{"compound": "the reaction Ru(cymene)(tmm)* + O* → Ru(cyclo[C(CH(CH3)2)CHCHC(CH2)CHCH])(tmm)* + OH* on Ru(0001)", "system": "cymene: p-cymene, tmm: trimethylenemethane", "method": "harmonic transition-state theory on optB88-vdW//rev-vdW-DF2", "remark": "the same calculation in rev-vdW-DF2 missed its lab check on barriers", "200 °C forward rate constant per site at unit coverages, log10(k/s⁻¹)": -1.9, "300 °C forward rate constant per site at unit coverages, log10(k/s⁻¹)": 0.7, "400 °C forward rate constant per site at unit coverages, log10(k/s⁻¹)": 2.5, "log₁₀(k_−1/s⁻¹), reverse step, per site with θ = 1 for each reacting adsorbate, T = 300 °C": -20.0}
{"compound": "reaction Mo(N(CH3)2)2* + O* → Mo(CH3NCH2)(N(CH3)2)* + OH* on Mo(111)", "method": "harmonic transition-state theory on r²SCAN+rVV10//rev-vdW-DF2", "remark": "the same calculation in rev-vdW-DF2 missed its lab check on barriers", "200 °C forward rate constant per site at unit coverages, log10(k/s⁻¹)": 4.4, "300 °C forward rate constant per site at unit coverages, log10(k/s⁻¹)": 5.9, "400 °C forward rate constant per site at unit coverages, log10(k/s⁻¹)": 6.9, "log₁₀(k_−1/s⁻¹), reverse step, per site with θ = 1 for each reacting adsorbate, T = 300 °C": 8.2}
{"compound": "the reaction CH2NH2* → CH2* + NH2* on Rh(111)", "method": "harmonic transition-state theory on RPBE//rev-vdW-DF2", "log10(kf/s⁻¹) at 200 °C": -2.0, "log10(kf/s⁻¹) at 300 °C": 0.7, "log10(kf/s⁻¹) at 400 °C": 2.6, "log₁₀(k_−1/s⁻¹), reverse step, per site with θ = 1 for each reacting adsorbate, T = 300 °C": 1.0}